{"compound": "the reaction CH3CH2I* → CH3CHI* + H* on Ir(111) precovered with 11.6 F per nm²", "system": "1.03 nm² cell", "method": "harmonic transition-state theory on RPBE//rev-vdW-DF2", "base-10 logarithm of the forward reaction rate constant in s⁻¹ at 200 °C": -0.5, "base-10 logarithm of the forward reaction rate constant in s⁻¹ at 300 °C": 1.7, "base-10 logarithm of the forward reaction rate constant in s⁻¹ at 400 °C": 3.2, "lg(k_rev/s⁻¹) at 300 °C, site-normalised, unit coverages": 7.2}
{"compound": "reaction HfCpCl* → Hf(Cp)* + Cl* on Si-terminated HfSi(210) (axes b < c < a)", "method": "harmonic transition-state theory on rev-vdW-DF2", "remark": "this method missed its lab check on barriers", "base-10 logarithm of the forward reaction rate constant in s⁻¹ at 200 °C": 0.0, "base-10 logarithm of the forward reaction rate constant in s⁻¹ at 300 °C": 2.3, "base-10 logarithm of the forward reaction rate constant in s⁻¹ at 400 °C": 4.0}
{"compound": "CHC_ads → C2_ads + H_ads on aluminum-terminated NiAl(100)", "method": "harmonic transition-state theory on rev-vdW-DF2", "remark": "this method missed its lab check on barriers", "base-10 logarithm of the forward reaction rate constant in s⁻¹ at 200 °C": 1.5, "base-10 logarithm of the forward reaction rate constant in s⁻¹ at 300 °C": 3.5, "base-10 logarithm of the forward reaction rate constant in s⁻¹ at 400 °C": 5.0, "lg(k_rev/s⁻¹) at 300 °C, site-normalised, unit coverages": 4.5}
{"compound": "reaction Cu(hfac)2* + H* → Cu(hfac)* + Hhfac* on Al/Cu-terminated η2-CuAl(001) (axes b < c < a)", "system": "Hhfac: hexafluoroacetylacetone (enol), hfac: hexafluoroacetylacetonate", "method": "harmonic transition-state theory on RPBE//rev-vdW-DF2", "log₁₀(k1/s⁻¹), forward step, per site with θ = 1 for each adsorbed reactant, T = 200 °C": -1.7, "log₁₀(k1/s⁻¹), forward step, per site with θ = 1 for each adsorbed reactant, T = 300 °C": 1.0, "log₁₀(k1/s⁻¹), forward step, per site with θ = 1 for each adsorbed reactant, T = 400 °C": 2.9, "lg(k_rev/s⁻¹) at 300 °C, site-normalised, unit coverages": -5.0}
{"compound": "the reaction cyclo[C(O)CCH2CHCHCHCHCH]* → cyclo[C(O)CCH2CHCHCCHCH]* + H* on Rh(100)", "method": "harmonic transition-state theory on optB88-vdW//rev-vdW-DF2", "remark": "the same calculation in rev-vdW-DF2 missed its lab check on barriers", "base-10 logarithm of the forward reaction rate constant in s⁻¹ at 200 °C": 8.4, "base-10 logarithm of the forward reaction rate constant in s⁻¹ at 300 °C": 9.2, "base-10 logarithm of the forward reaction rate constant in s⁻¹ at 400 °C": 9.8, "lg(k_rev/s⁻¹) at 300 °C, site-normalised, unit coverages": 6.6}
{"compound": "the reaction Ti(CH3)2Cp2* + H* → Ti(CH3)2(Cp)* + CpH* on Si-terminated C54-TiSi2(111) precovered with 13.2 H per nm²", "system": "1.82 nm² cell", "method": "harmonic transition-state theory on rev-vdW-DF2", "remark": "this method missed its lab check on clean surfaces' barriers; the surface itself rearranges; the layer rearranges into a lower form than its reference; the layer has a lower arrangement that the search missed; the search may have missed a lower arrangement of the layer; may include a further rebuilding of the surface; only an estimate, as no saddle converged; may be too fast, as any rise to the separated fragments isn't counted", "log₁₀(k1/s⁻¹), forward step, per site with θ = 1 for each adsorbed reactant, T = 200 °C": -4.4, "log₁₀(k1/s⁻¹), forward step, per site with θ = 1 for each adsorbed reactant, T = 300 °C": -1.2, "log₁₀(k1/s⁻¹), forward step, per site with θ = 1 for each adsorbed reactant, T = 400 °C": 1.0}
{"compound": "reaction SiCl* + H* → HCl* + Si* on Co/Si-terminated CoSi2(110)", "method": "harmonic transition-state theory on rev-vdW-DF2", "remark": "this method missed its lab check on barriers", "log₁₀(k1/s⁻¹), forward step, per site with θ = 1 for each adsorbed reactant, T = 200 °C": -5.7, "log₁₀(k1/s⁻¹), forward step, per site with θ = 1 for each adsorbed reactant, T = 300 °C": -2.3, "log₁₀(k1/s⁻¹), forward step, per site with θ = 1 for each adsorbed reactant, T = 400 °C": 0.1, "lg(k_rev/s⁻¹) at 300 °C, site-normalised, unit coverages": 9.8}
{"compound": "the reaction Ru(Me-amd)2(CO)2* → Ru(Me-amd)(CO)2* + Me-amd* on Ru(0001) precovered with 7.5 O per nm²", "system": "1.59 nm² cell, Me-amd: N,N'-dimethylacetamidinate", "method": "harmonic transition-state theory on optB88-vdW//rev-vdW-DF2", "remark": "the same calculation in rev-vdW-DF2 missed its lab check on clean surfaces' barriers; the barrier may be far too high, as the path may not begin at the reactant's lowest pose; may be too fast, as any rise to the separated fragments isn't counted", "base-10 logarithm of the forward reaction rate constant in s⁻¹ at 200 °C": -3.0, "base-10 logarithm of the forward reaction rate constant in s⁻¹ at 300 °C": 0.1, "base-10 logarithm of the forward reaction rate constant in s⁻¹ at 400 °C": 2.4, "log10 of the reactive sticking probability at 300 °C, assuming no blocking by the layer": 0.0}
{"compound": "step CH3OH* → CH3* + OH* on the (321) surface of molybdenum precovered with 1.2 PhEt per nm²", "system": "1.67 nm² cell, PhEt: ethylbenzene", "method": "harmonic transition-state theory on optB88-vdW//rev-vdW-DF2", "remark": "the same calculation in rev-vdW-DF2 missed its lab check on clean surfaces' barriers", "base-10 logarithm of the forward reaction rate constant in s⁻¹ at 200 °C": 5.5, "base-10 logarithm of the forward reaction rate constant in s⁻¹ at 300 °C": 6.8, "base-10 logarithm of the forward reaction rate constant in s⁻¹ at 400 °C": 7.7, "lg(k_rev/s⁻¹) at 300 °C, site-normalised, unit coverages": -14.9}
{"compound": "the reaction SiH2I2* → SiHI2* + H* on Co/Si-terminated CoSi(100) precovered with 3.2 Me-amd per nm²", "system": "1.56 nm² cell, Me-amd: N,N'-dimethylacetamidinate", "method": "harmonic transition-state theory on optB88-vdW//rev-vdW-DF2", "remark": "the same calculation in rev-vdW-DF2 missed its lab check on clean surfaces' barriers; it may split as it lands; the layer has a lower arrangement that the search missed; the barrier may be too low, as DFT didn't follow the whole path", "base-10 logarithm of the forward reaction rate constant in s⁻¹ at 200 °C": 4.4, "base-10 logarithm of the forward reaction rate constant in s⁻¹ at 300 °C": 5.7, "base-10 logarithm of the forward reaction rate constant in s⁻¹ at 400 °C": 6.7}
{"compound": "elementary step *SiCl3F → *SiCl2F + *Cl on the Ni/Si-terminated (010) facet of NiSi in the cell setting with b < a < c", "method": "harmonic transition-state theory on RPBE//rev-vdW-DF2", "remark": "the reactant is unbound in this method, so this means little", "base-10 logarithm of the forward reaction rate constant in s⁻¹ at 200 °C": 2.6, "base-10 logarithm of the forward reaction rate constant in s⁻¹ at 300 °C": 4.3, "base-10 logarithm of the forward reaction rate constant in s⁻¹ at 400 °C": 5.5}
{"compound": "the reaction MoH(Cp)* → Mo(Cp)* + H* on Mo/Si-terminated tetragonal MoSi2(110)", "method": "harmonic transition-state theory on RPBE//rev-vdW-DF2", "base-10 logarithm of the forward reaction rate constant in s⁻¹ at 200 °C": 7.6, "base-10 logarithm of the forward reaction rate constant in s⁻¹ at 300 °C": 8.8, "base-10 logarithm of the forward reaction rate constant in s⁻¹ at 400 °C": 9.6, "lg(k_rev/s⁻¹) at 300 °C, site-normalised, unit coverages": 12.7}
{"compound": "reaction AlH3(N(CH3)3)* → AlH3* + N(CH3)3* on Al-terminated θ-CuAl2(001) precovered with 1.1 hfac per nm²", "system": "1.83 nm² cell, hfac: hexafluoroacetylacetonate", "method": "harmonic transition-state theory on rev-vdW-DF2", "remark": "this method missed its lab check on clean surfaces' barriers; the saddle has no imaginary mode on a rigid slab; may be too fast, as any rise to the separated fragments isn't counted", "base-10 logarithm of the forward reaction rate constant in s⁻¹ at 200 °C": 3.0, "base-10 logarithm of the forward reaction rate constant in s⁻¹ at 300 °C": 4.8, "base-10 logarithm of the forward reaction rate constant in s⁻¹ at 400 °C": 6.1, "log10 of the reactive sticking probability at 300 °C, assuming no blocking by the layer": 0.0}
{"compound": "reaction Ru(acac)2(CO)2* → Ru(acac)(CO)2* + acac* on Al-terminated RuAl(100) precovered with 22.3 Ru per nm²", "system": "1.61 nm² cell, acac: acetylacetonate", "method": "harmonic transition-state theory on rev-vdW-DF2", "remark": "this method missed its lab check on clean surfaces' barriers; the program warned about an electronic state; the search may have missed a lower arrangement of the layer; DFT didn't follow the whole path; may be too fast, as any rise to the separated fragments isn't counted", "base-10 logarithm of the forward reaction rate constant in s⁻¹ at 200 °C": 7.9, "base-10 logarithm of the forward reaction rate constant in s⁻¹ at 300 °C": 8.8, "base-10 logarithm of the forward reaction rate constant in s⁻¹ at 400 °C": 9.4, "log10 of the reactive sticking probability at 300 °C": 0.0}
{"compound": "SiH3N(CH3)2* → N(CH3)2* + SiH3* on silicon-terminated tetragonal WSi2(112) with 12.9 preadsorbed O/nm²", "system": "1.24 nm² of surface per periodic cell", "method": "harmonic transition-state theory on RPBE//rev-vdW-DF2", "remark": "the surface itself rearranges; may include a further rebuilding of the surface; may be too fast, as any rise to the separated fragments isn't counted", "base-10 logarithm of the forward reaction rate constant in s⁻¹ at 200 °C": -6.2, "base-10 logarithm of the forward reaction rate constant in s⁻¹ at 300 °C": -2.8, "base-10 logarithm of the forward reaction rate constant in s⁻¹ at 400 °C": -0.4, "log10 of the reactive sticking probability at 300 °C, assuming no blocking by the layer": -21.6}
{"compound": "the reaction SiH2Cl2* → SiH2Cl* + Cl* on Ru/Si-terminated CsCl-type RuSi(110) precovered with 14.4 Si per nm²", "system": "0.97 nm² cell", "method": "harmonic transition-state theory on rev-vdW-DF2", "remark": "this method missed its lab check on clean surfaces' barriers", "base-10 logarithm of the forward reaction rate constant in s⁻¹ at 200 °C": 2.3, "base-10 logarithm of the forward reaction rate constant in s⁻¹ at 300 °C": 4.0, "base-10 logarithm of the forward reaction rate constant in s⁻¹ at 400 °C": 5.2, "log10 of the reactive sticking probability at 300 °C": -8.8}